First-principles data

According to HSE06 + spin-orbit coupling, holes in monoclinic Ca₃HfZr₂N₆ (calcium hafnium zirconium nitride) (space group C2/m, #12) has a Seebeck coefficient at 900 K and a carrier concentration of 1e+18 cm⁻³ of 624 uV/K, a Seebeck coefficient at 900 K and a carrier concentration of 1e+19 cm⁻³ of 427 uV/K, a Seebeck coefficient at 900 K and a carrier concentration of 1e+20 cm⁻³ of 240 uV/K and a Seebeck coefficient at 900 K and a carrier concentration of 1e+21 cm⁻³ of 108 uV/K.

At the r²SCAN + spin-orbit coupling level, holes in tetragonal Y₂Si₃O₃N₄ (space group P4̄2₁m, #113) shows a Seebeck coefficient at 900 K and a carrier concentration of 1e+18 cm⁻³ of 723 uV/K, a Seebeck coefficient at 900 K and a carrier concentration of 1e+19 cm⁻³ of 525 uV/K, a Seebeck coefficient at 900 K and a carrier concentration of 1e+20 cm⁻³ of 328 uV/K and a Seebeck coefficient at 900 K and a carrier concentration of 1e+21 cm⁻³ of 147 uV/K.

According to HSE06 + spin-orbit coupling, holes in monoclinic ordered GeSe₀.₂₅S₀.₇₅ (space group Pm, #6) has a Seebeck coefficient at 900 K and a carrier concentration of 1e+18 cm⁻³ of 645 uV/K, a Seebeck coefficient at 900 K and a carrier concentration of 1e+19 cm⁻³ of 498 uV/K, a Seebeck coefficient at 900 K and a carrier concentration of 1e+20 cm⁻³ of 306 uV/K and a Seebeck coefficient at 900 K and a carrier concentration of 1e+21 cm⁻³ of 137 uV/K.

According to r²SCAN + spin-orbit coupling, holes in cubic platinum dinitride (PtN₂) (space group Pa3̄, #205) has a Seebeck coefficient at 900 K and a carrier concentration of 1e+18 cm⁻³ of 713 uV/K, a Seebeck coefficient at 900 K and a carrier concentration of 1e+19 cm⁻³ of 515 uV/K, a Seebeck coefficient at 900 K and a carrier concentration of 1e+20 cm⁻³ of 321 uV/K and a Seebeck coefficient at 900 K and a carrier concentration of 1e+21 cm⁻³ of 153 uV/K.

At the HSE06 + spin-orbit coupling level, holes in monoclinic Ba₃MoO₆ (barium molybdenum oxide) (space group P2₁/c, #14) (remark: The holes are so heavy that they may hop rather than move in bands, which the calculation assumes) shows a Seebeck coefficient at 900 K and a carrier concentration of 1e+18 cm⁻³ of 832 uV/K, a Seebeck coefficient at 900 K and a carrier concentration of 1e+19 cm⁻³ of 634 uV/K, a Seebeck coefficient at 900 K and a carrier concentration of 1e+20 cm⁻³ of 436 uV/K and a Seebeck coefficient at 900 K and a carrier concentration of 1e+21 cm⁻³ of 237 uV/K.

At the HSE06 + spin-orbit coupling level, holes in tetragonal BeZnSi₂As₄ (space group I4̄, #82) shows a Seebeck coefficient at 900 K and a carrier concentration of 1e+18 cm⁻³ of 645 uV/K, a Seebeck coefficient at 900 K and a carrier concentration of 1e+19 cm⁻³ of 448 uV/K, a Seebeck coefficient at 900 K and a carrier concentration of 1e+20 cm⁻³ of 260 uV/K and a Seebeck coefficient at 900 K and a carrier concentration of 1e+21 cm⁻³ of 115 uV/K.

At the HSE06 + spin-orbit coupling level, holes in monoclinic Bi₄GeS₇ (space group Cm, #8) shows a Seebeck coefficient at 900 K and a carrier concentration of 1e+18 cm⁻³ of -150 uV/K, a Seebeck coefficient at 900 K and a carrier concentration of 1e+19 cm⁻³ of 255 uV/K, a Seebeck coefficient at 900 K and a carrier concentration of 1e+20 cm⁻³ of 305 uV/K and a Seebeck coefficient at 900 K and a carrier concentration of 1e+21 cm⁻³ of 116 uV/K.

At the r²SCAN + spin-orbit coupling level, holes in SrGa2O(BO3)2 (space group R32) (remark: The holes are so heavy that they may hop rather than move in bands, which the calculation assumes) shows a Seebeck coefficient at 900 K and a carrier concentration of 1e+18 cm⁻³ of 859 uV/K, a Seebeck coefficient at 900 K and a carrier concentration of 1e+19 cm⁻³ of 661 uV/K, a Seebeck coefficient at 900 K and a carrier concentration of 1e+20 cm⁻³ of 462 uV/K and a Seebeck coefficient at 900 K and a carrier concentration of 1e+21 cm⁻³ of 262 uV/K.

At the r²SCAN + spin-orbit coupling level, negative charge carriers (e⁻) in hexagonal barium zirconium trisilicate (BaZrSi₃O₉) (space group P6̄c2, #188) shows a Seebeck coefficient at 900 K and a carrier concentration of 1e+18 cm⁻³ of -770 uV/K, a Seebeck coefficient at 900 K and a carrier concentration of 1e+19 cm⁻³ of -571 uV/K, a Seebeck coefficient at 900 K and a carrier concentration of 1e+20 cm⁻³ of -373 uV/K and a Seebeck coefficient at 900 K and a carrier concentration of 1e+21 cm⁻³ of -173 uV/K.

At the r²SCAN + spin-orbit coupling level, holes in rhombohedral CuPO₃ (space group R3̄, #148) (remark: The holes are so heavy that they may hop rather than move in bands, which the calculation assumes) shows a Seebeck coefficient at 900 K and a carrier concentration of 1e+18 cm⁻³ of 891 uV/K, a Seebeck coefficient at 900 K and a carrier concentration of 1e+19 cm⁻³ of 692 uV/K, a Seebeck coefficient at 900 K and a carrier concentration of 1e+20 cm⁻³ of 494 uV/K and a Seebeck coefficient at 900 K and a carrier concentration of 1e+21 cm⁻³ of 294 uV/K.

According to HSE06 + spin-orbit coupling, negative charge carriers (e⁻) in rhombohedral KLaO₂ (potassium lanthanum oxide) (space group R3̄m, #166) has a Seebeck coefficient at 900 K and a carrier concentration of 1e+18 cm⁻³ of -710 uV/K, a Seebeck coefficient at 900 K and a carrier concentration of 1e+19 cm⁻³ of -511 uV/K, a Seebeck coefficient at 900 K and a carrier concentration of 1e+20 cm⁻³ of -316 uV/K and a Seebeck coefficient at 900 K and a carrier concentration of 1e+21 cm⁻³ of -141 uV/K.

At the HSE06 + spin-orbit coupling level, electrons in SrAlGeF (space group P4/nmm) shows a Seebeck coefficient at 900 K and a carrier concentration of 1e+18 cm⁻³ of 50 uV/K, a Seebeck coefficient at 900 K and a carrier concentration of 1e+19 cm⁻³ of 47 uV/K and a Seebeck coefficient at 900 K and a carrier concentration of 1e+20 cm⁻³ of 14 uV/K.

At the r²SCAN + spin-orbit coupling level, holes in monoclinic Pb₂CdUO₆ (lead cadmium uranium oxide) (space group P2₁/c, #14) shows a Seebeck coefficient at 900 K and a carrier concentration of 1e+18 cm⁻³ of 765 uV/K, a Seebeck coefficient at 900 K and a carrier concentration of 1e+19 cm⁻³ of 567 uV/K, a Seebeck coefficient at 900 K and a carrier concentration of 1e+20 cm⁻³ of 370 uV/K and a Seebeck coefficient at 900 K and a carrier concentration of 1e+21 cm⁻³ of 177 uV/K.

At the HSE06 + spin-orbit coupling level, negative charge carriers (e⁻) in triclinic strontium diselenite (SrSe₂O₅) (space group P1̄, #2) shows a Seebeck coefficient at 900 K and a carrier concentration of 1e+18 cm⁻³ of -738 uV/K, a Seebeck coefficient at 900 K and a carrier concentration of 1e+19 cm⁻³ of -539 uV/K, a Seebeck coefficient at 900 K and a carrier concentration of 1e+20 cm⁻³ of -341 uV/K and a Seebeck coefficient at 900 K and a carrier concentration of 1e+21 cm⁻³ of -145 uV/K.

According to r²SCAN + spin-orbit coupling, holes in Sr3BiAs (space group Pmmn) (remark: The undoped crystal's own electrons and holes change the coefficient by 10 μV/K or more up to 10¹⁹ per cm³ at 900 K, and the second set's often at heavier doping and lower temperature too. Those values hang on the gap, and on giving electrons and holes the same relaxation time. r2SCAN usually makes a gap too narrow. HSE06 gives these bands a gap of 0.89 eV) has a Seebeck coefficient at 900 K and a carrier concentration of 1e+18 cm⁻³ of 163 uV/K, a Seebeck coefficient at 900 K and a carrier concentration of 1e+19 cm⁻³ of 427 uV/K, a Seebeck coefficient at 900 K and a carrier concentration of 1e+20 cm⁻³ of 252 uV/K and a Seebeck coefficient at 900 K and a carrier concentration of 1e+21 cm⁻³ of 115 uV/K.

According to HSE06 + spin-orbit coupling, negative charge carriers (e⁻) in orthorhombic thallous tetrafluoroborate (TlBF₄) (space group Pnma, #62) has a Seebeck coefficient at 900 K and a carrier concentration of 1e+18 cm⁻³ of -698 uV/K, a Seebeck coefficient at 900 K and a carrier concentration of 1e+19 cm⁻³ of -500 uV/K, a Seebeck coefficient at 900 K and a carrier concentration of 1e+20 cm⁻³ of -305 uV/K and a Seebeck coefficient at 900 K and a carrier concentration of 1e+21 cm⁻³ of -127 uV/K.